First-principles data

α-Al$_{2}$O$_{3}$ with a hydroxylated (1$\bar{1}$02) facet carrying terminal OH at 4.1 nm⁻² and bridged OH at 4.1 nm⁻², surface Al atom (bonded to 6 O; 1.5 Å below the surface's top heavy atom; one of 5 alike) | HSE06 ΔSCF on r²SCAN+rVV10 geometries | Al 2p3/2 CLS relative to the substrate component 0.24 eV
clean RuAl(110) surface, surface Al atom (bonded to 6 Ru and 3 Al, and to Si of the adsorbate; 0.1 Å below the adsorbate-free surface's top heavy atom; one of 2 alike) beside intact adsorbed SiH3, at a coverage of 1.00/nm² | r²SCAN ΔSCF on r²SCAN+rVV10 geometries (remark: its lab check passed, but had no case like this; partly dissociated, with a bond stretched by over 18%; at best metastable, as a reacted form is lower) | Al 2p3/2 CLS relative to the substrate component 0.02 eV | initial-state contribution to the Al 2p3/2 core-level shift relative to the substrate peak 0.20 eV | core-hole screening contribution to the Al 2p3/2 BE shift relative to the substrate signal -0.18 eV
OH-terminated α-cristobalite SiO$_{2}$(101) bearing 4.9 single Si–OH groups per square nanometer, Al atom (bonded to 4 C) of intact adsorbed Al2Me6, at a coverage of 0.61/nm² | HSE06 ΔSCF on r²SCAN+rVV10 geometries (remark: not checked against measurements; partly dissociated, with a bond stretched by over 18%) | core-level Al 2p3/2 binding-energy shift (relative to Al bonded to 4 C in gaseous Al2Me6) -0.83 eV
clean AlN(10$\bar{1}$0) surface, surface Al atom (bonded to 3 N, and to N of the adsorbate; level with the adsorbate-free surface's top heavy atom) beside intact adsorbed pyridine, at a coverage of 1.08/nm² | HSE06 ΔSCF on r²SCAN+rVV10 geometries (remark: its lab check passed, but had no case like this) | Al 2p3/2 CLS relative to the substrate component 0.46 eV
clean NiAl(110) surface, surface Al atom (bonded to 8 Ni and 6 Al, and to N of the adsorbate; 2.0 Å below the adsorbate-free surface's top heavy atom) beside adsorbed atomic N, at a coverage of 1.08/nm² | r²SCAN ΔSCF on r²SCAN+rVV10 geometries (remark: its lab check passed, but had no case like this; a bond of the surface opens) | Al 2p3/2 CLS relative to the substrate component 0.43 eV | initial-state contribution to the Al 2p3/2 core-level shift relative to the substrate peak 0.41 eV | core-hole screening contribution to the Al 2p3/2 BE shift relative to the substrate signal 0.02 eV
clean Si(100)-p(2×2) surface with asymmetric dimers, Al atom (bonded to 2 C and Cl, and to Si of the surface) of intact adsorbed AlMe2Cl, at a coverage of 0.85/nm² | r²SCAN ΔSCF on r²SCAN+rVV10 geometries (remark: not checked against measurements; partly dissociated, with a bond stretched by over 18%; at best metastable, as a reacted form is lower) | Al 2p3/2 CLS (reference: Al bonded to 2 C and Cl in AlMe2Cl gas) -2.47 eV | initial-state part of the Al 2p3/2 shift (relative to Al bonded to 2 C and Cl in gaseous AlMe2Cl) -0.23 eV | final-state (screening) part of the Al 2p3/2 shift (relative to Al bonded to 2 C and Cl in gaseous AlMe2Cl) -2.24 eV